Simulation summary

[DFT-PBEsol] Ti3BC3 (P4/mmm): elastic constant C33 = 581.8 GPa, elastic constant C44 = 125.4 GPa, Poisson's ratio (Hill average) = 0.218, longitudinal speed of sound in a polycrystal = 9.778 km/s, transverse speed of sound in a polycrystal = 5.870 km/s, elastic Debye temperature = 906.4 K
[r2SCAN0] rhombohedral germanium telluride, (10-10) plane strained biaxially by -0.8%: calculated smallest direct gap = 1.623 eV
[BLYP] KNaZn2P2 (P-3m1) (remark: doubtful: it includes the strain energy of another functional's geometry): energy of formation = -0.54 eV per atom
[OFR2] InGeSb2 (R-3m): volume = 25.5 Å³ per atom
[DFT-PBEsol] CaAuO2 (C2/m): mean electron mass = 0.35 electron masses
[DFT-PBEsol] Ni4SiAs3 (P-6m2): volume = 13.5 Å³ per atom
[PET-OMat-S (machine-learned potential)] LuAs2P (Pm): bulk modulus = 71 GPa
[hybrid DFT (HSE06)] KCuC2 (P4/mmm): elastic constant C13 = 1.04 GPa, elastic constant C33 = 313.7 GPa, elastic constant C44 = 2.28 GPa, Poisson's ratio (Hill average) = 0.287
[PET-OMat-S (machine-learned potential)] PdRhIn2 (Fm-3m): lowest optical phonon at the zone centre (negative if imaginary) = 90.40 cm⁻¹
[DFT (r2SCAN)] chalcopyrite silver indium telluride, at 1.5 GPa: lowest optical phonon at the zone centre (negative if imaginary) = 24.39 cm⁻¹
[PET-MAD-S 1.6 (machine-learned potential)] Al3NP2 (P-4m2): elastic constant C44 = 86.69 GPa, Poisson's ratio (Hill average) = 0.245, Vickers hardness (empirical estimate) = 10.13 GPa, longitudinal speed of sound in a polycrystal = 8.701 km/s, transverse speed of sound in a polycrystal = 5.053 km/s, elastic Debye temperature = 655.5 K
[MACE-MPA-0 (machine-learned potential)] TiAlNb2O8 (C222): shear modulus (Hill average) = 49.95 GPa, Young's modulus (Hill average) = 135.6 GPa, highest zone-centre vibration of the computed cell = 686.9 cm⁻¹, energy of mixing from TiNbO4 and AlNbO4 in the I-4m2 structure = -15.00 meV/atom, Poisson's ratio (Hill average) = 0.357, longitudinal speed of sound in a polycrystal = 7.170 km/s
[DFT (r2SCAN)] Cs2RbInF4 (P2/m) (remark: without LO-TO splitting): top optical phonon = 230 cm⁻¹
[SevenNet-0 (machine-learned potential)] La6Al2O (Fm-3m): lowest optical phonon at the zone centre (negative if imaginary) = -154.2 cm⁻¹
[TPSSh] Pd3PtAg2S6 (P-3m1): calculated band gap = 1.08 eV
[DFT-PBEsol] SrAg2GaAl (Imm2): energy of formation = -0.29 eV per atom
[SCAN+rVV10] Rb2TaMnF6 (Fm-3m): volume = 15.5 Å³ per atom
[DFT (r2SCAN)] bcc vanadium, ε_[111] = +1.5%, uniaxial: lattice constant a = 2.984 Å, density = 6.371 g/cm³, mean distance to the nearest neighbour = 2.572 Å, shortest distance from V to its first shell of neighbours = 2.572 Å, longest distance from V to its first shell of neighbours = 2.621 Å, mean transverse strain = -0.647 % [experiment: unstrained V (Im-3m): a = 3.027 Å (298 K); unstrained V (cubic, Im-3m): density 5.96 g/cm³]
[DFT (r2SCAN)] Ba4N2FI (R-3m), constrained to the Ba4N2FBr lattice: calculated smallest direct gap = 1.133 eV
[N12] Mg2Hg3Se3Te2 (R3m), (0001) plane strained biaxially by +3%: volume = 31.6 Å³ per atom
[PET-OMAD-S (machine-learned potential)] LuBiV2O8 (I-4m2): volume = 13.5 Å³ per atom
[DFT (r2SCAN)] sodium tellurate (I-42m): lattice constant a = 5.734 Å, lattice constant c = 8.064 Å, density = 2.975 g/cm³, mean distance to the nearest neighbour = 1.963 Å [experiment: Na2TeO4 (orthorhombic, Pbcn): density 4.28 g/cm³ (measured density)]
[DFT-PBEsol] AuGaSe2 (P42/m), (110) plane strained biaxially by +2%: volume = 29.9 Å³ per atom
[GW (G0W0 from HSE06)] NbRhSn half-Heusler: calculated smallest direct gap = 1.541 eV
[DFT-PBEsol] K2TlCl3 (Immm), (100)-plane biaxial strain: +1.5%, cell clamped out of plane: energy relative to the unstrained cell = 1.924 meV/atom, mean in-plane stress, positive in tension = 0.640 GPa
[PET-MAD-S 1.6 (machine-learned potential)] GaAl3As3Sb (P3m1), (0001) plane strained biaxially by +2.4%: energy relative to the unstrained cell = 12.01 meV/atom, mean in-plane stress, positive in tension = 3.166 GPa
[AM05] Hf3Ti3Mo2WCu3 (Imm2) (remark: doubtful: it includes the strain energy of another functional's geometry): energy of formation = -0.04 eV per atom
[HSE03] YPd (Cmcm), -1.2% uniaxial strain along [010]: volume = 22.4 Å³ per atom
[DFT-PBEsol] Ag6In (C2/m): elastic Debye temperature = 228.5 K
[DFT-PBEsol] MgCd2O3 (P3m1): energy of formation = -1.54 eV per atom
[rVV10] VInSbF6 (P3), (0001)-plane biaxial strain: +2%, cell clamped out of plane: calculated band gap = 0.57 eV
[MS1] MoPtZn (P4mm): volume = 14.6 Å³ per atom